DFT results

r2SCAN ΔSCF on r2SCAN+rVV10 geometries gives an N atom (bonded to 3 F, and to Co of the surface) of intact adsorbed NF3 on pristine Co(0001) (θ = 1.19 nm⁻²) (remark: not checked against measurements; at best metastable, as a reacted form is lower) a XPS chemical shift of N 1s vs. N bonded to 3 F in NF3(g) (adsorbate-free surface work function added) of -4.52 eV, an initial-state N 1s binding energy shift (vs. N bound to 3 F in gaseous NF3, work function of the adsorbate-free surface added) of 1.14 eV and a final-state (FS) term of the N 1s CLS (ref. N bound to 3 F in NF3 gas, adsorbate-free surface WF added) of -5.66 eV.
r2SCAN+rVV10 gives a short-circuited metal-ferroelectric-metal capacitor with (001)-oriented Pca21 Hf0.5Zr0.5O2 and RuAl(110) electrodes (8 cation planes thick, ordered alloy, CsCl-type RuAl strained to fit the film, abrupt single-domain model, polarization counted from cubic fluorite, with 1/2 O removed for each outermost cation at its top interface, polarized away from the top interface, at the interface that the polarization points toward) (remark: not checked against measurements; the film reconstructed here) a number of contacts per unit area between film Zr and electrode Ru atoms of 7.6 per nm², a min. contact length (film Zr to electrode Ru) of 2.50 Å, a mean interfacial bond length between film Zr and electrode Ru of 3.06 Å, a number of contacts per unit area between film Hf and electrode Ru atoms of 6.3 per nm², a min. contact length (film Hf to electrode Ru) of 2.59 Å and a mean interfacial bond length between film Hf and electrode Ru of 2.97 Å.
optB86b-vdW on r2SCAN geometries gives vacancy-mediated migration of Bi in NiAl (nickel monoaluminide) [Pm-3m] (solute Bi substituted for Ni plus an Ni vacancy as the starting pair, whose minimum-energy configuration has Bi on the Al site, rich conditions bounded by the pure elements or by vacancies forming spontaneously, ignoring competing phases) (remark: the same calculation in r2SCAN missed its lab check; may not be converged with the cell's size; an upper bound; diffusion in real samples may be far faster) an activation energy of diffusion with equilibrium vacancies, Ni-rich of 2.70 eV and an activation energy of diffusion with equilibrium vacancies, Al-rich of 1.64 eV.
ωB97M-V/SMD//B3LYP-D4 gives the first intermediate in the aqueous cleavage of the Si-C bond of SiF3-CH=CH2 (a cluster model of a low-k film, as made or after a plasma) by water (3 further explicit waters, in pure water, associative path; at this point: adduct) a Wiberg bond index (WBI) for the Si-C bond to the departing group of 0.77, an IAO charge on the central Si atom of 1.92 e, a net atomic charge of the leaving C from IAO population analysis of -0.62 e and a WBI of the newly formed Si–O bond of 0.56.
transition-state theory on RPBE//r2SCAN+rVV10 gives the reaction NH3 → NH2* + H* (dissociative adsorption) on bare GaN(10-10) (0.99 nm² cell) (remark: r2SCAN+rVV10 missed its lab check on barriers) a log10 k_ads→TS (k in s⁻¹) at 100 °C of 11.6, a log10 k_ads→TS (k in s⁻¹) at 200 °C of 11.9, a log10 k_ads→TS (k in s⁻¹) at 300 °C of 12.0 and a log10 k_ads→TS (k in s⁻¹) at 400 °C of 12.1.
r2SCAN on r2SCAN+rVV10 geometries predicts that the reaction Si-N + H2 → Si-H + H-N of one molecule with one Si-N bond in glassy Si4O5N2 (at one 1.84 Å Si–N bond chosen for both a low-energy transition state and a low-energy product, with the attacked Si bonded to 3 O and 1 N and the leaving N bonded to 3 Si at 110° and 142° to the bond) (remark: not checked against measurements; a learned potential made the glass) has an energy of the pre-reaction complex relative to the gas-phase molecule and the bare glass of 0.42 eV.
r2SCAN predicts that GaAlAs2 (space group P-4m2) with 12.5% of the Al atoms replaced by Mg (1.4×10²¹ cm⁻³) (long-range-ordered alloy, regularly spaced neutral dopants, constrained to the pristine r2SCAN cell) (remark: the same calculation in HSE06 missed its lab check) has a spin-orbit-induced change in the Drude effective mass of the dopant-free host with the same number of holes in rigid bands of 19 %.
r2SCAN+rVV10 gives O adsorbed on clean ZrN(100), coverage 2.4 nm⁻² (0.84 nm² slab cell) (remark: a rebuilt layer, which a real surface needn't reach; from a provisional projection) a mean O-Zr ICOHP for added oxygen bonded to 2 Zr of -6.19 eV and a mean ICOBI per O–Zr bond, added O with 2 Zr neighbours of 0.93.
dielectric-dependent r2SCAN hybrid on r2SCAN geometries predicts that zinc interstitial at the Sb-core 30-degree Shockley partial in AlSb (aluminum antimonide) [F-43m] (Burgers vector 1/6⟨112⟩, line along ⟨110⟩, glide plane (111), core structure: glide set, with its core atoms paired along the line, one defect per 17.5 Å of line) (remark: the same calculation in r2SCAN missed its lab check in Si) has a defect–dislocation binding energy for q = 0, positive for attraction of 1.54 eV.
RPBE on rescaled r2SCAN geometries predicts that cleavage through a sheet of interstitial F in the (111) plane of Ir [Fm-3m] (3.91 F per nm² or 1 per 4 primitive cells of the plane, neutral cell, cut between atomic planes 2.22 Å apart) (remark: not checked against measurements; may be of another magnetic state) has a change in the work of rigid separation from the pure host value, per fluorine atom of -4.94 eV, an ideal cleavage strength (rigid separation, estimated at the opening where the r2SCAN stress peaks) of 11.3 GPa and a relative change in maximum cleavage stress with respect to the pristine crystal, estimated at the separation where the r²SCAN traction peaks of -69.7 %.
RPBE-D3(0) on r2SCAN+rVV10 geometries gives one B atom on free-standing pristine monolayer 1H-WS2 (where it lands) (remark: bonds of the sheet break open) a net spin magnetisation of 1 Bohr magnetons.
r2SCAN predicts that substitutional Fe on the Si site at a perfect 60° dislocation in Si (silicon) [Fd-3m] (Burgers vector 1/2⟨110⟩, line along ⟨110⟩, glide plane (111), core structure: glide set, with a 5/7 ring and its core atoms paired along the line, one defect per 15.4 Å of line) (remark: this method missed its lab check) has a defect–dislocation binding energy for q = 0, positive for attraction of 1.58 eV.
BEEF-vdW on rev-vdW-DF2 geometries gives an ordered monolayer of the alcohol C18H38O (R-OH → RO* + ½ H2, R = octadecyl) on pristine Ta(110) (remark: not checked against measurements; a small difference, which magnifies errors) a differential reaction energy per molecule from 3.72 to 4.35 molecules/nm² (negative = favorable) of -3.5 eV and a differential reaction energy per molecule from 4.35 to 5.21 molecules/nm² (negative = favorable) of -1.9 eV.
r2SCAN gives P on the O site in rutile tin dioxide an unpaired electron count at charge +7 of 0.0.
HSE06 predicts that a defect pair of Mg on the Ga site and Zn on the Ga site in monoclinic gallium oxide (charge -1, spin 1/2, on the Ga site with 4 O at a mean 1.84 Å and the Ga site with 6 O at a mean 2.00 Å, about C1 symmetry, nucleus: Ga with 6 O at 1.94 to 2.10 Å, 3.4 Å from the atom with the most spin) (remark: the isotropic part lacks core polarization) has a Fermi contact term for ⁶⁹Ga of -10.8 MHz and a ⁶⁹Ga anisotropic hyperfine parameter b (A∥ = a + 2b) of 0.40 MHz.
r2SCAN-D4/SMD//B3LYP-D4 with no outer waters and a literature proton hydration energy predicts that [Sn(C6H6O7)(OH)2(H2O)2] = [Sn(C6H5O7)(OH)2(H2O)]⁻ + H2O + H⁺ in water (ligand, in any protonation state: citrate) (remark: the same calculation in ωB97M-V/SMD missed its lab check; the method's mean absolute error on like measurements is 4.0 log units) has an ionisation constant pKa at 25 °C of -3.0.